At the r²SCAN+rVV10 on r²SCAN geometries level, cleavage on the (001) plane of TaP (space group I41md) (NbAs-type structure, cut between atomic planes 1.90 Å apart, with Ta outermost on one side and P on the other) (remark: not checked against measurements; r2SCAN probably overstates the clean faces' magnetism) shows an ideal work of separation W_sep to create two unrelaxed surfaces of 5.94 J/m² and a σ_max of the rigid traction–separation curve (estimated at the r²SCAN peak position) of 40.4 GPa.

According to r2SCAN, (101) cleavage of ZrSi₂ (space group Cmcm) (C49 structure, axes c < a < b, cut through an atomic plane whose atoms are split between the two faces, Si outermost on one face and Zr and Si on the other) (remark: not checked against measurements; this cut was chosen for its relaxed work, and a flat one may break fewer bonds) has an ideal work of separation W_sep to create two unrelaxed surfaces of 3.91 J/m², a maximum traction under rigid separation of 25.5 GPa, a critical opening δc at peak cohesive stress of 0.56 Å and an unrelaxed work of separation per bond broken of 0.67 eV.

At the r²SCAN+rVV10 on r²SCAN geometries level, (110) cleavage of CeO₂ (space group Fm-3m) (cubic fluorite lattice, fracture between atomic layers initially separated by 1.92 Å, both terminating layers containing cerium and oxygen) (remark: not checked against measurements) shows an ideal work of separation W_sep to create two unrelaxed surfaces of 3.41 J/m² and a σ_max of the rigid traction–separation curve (estimated at the r²SCAN peak position) of 21.8 GPa.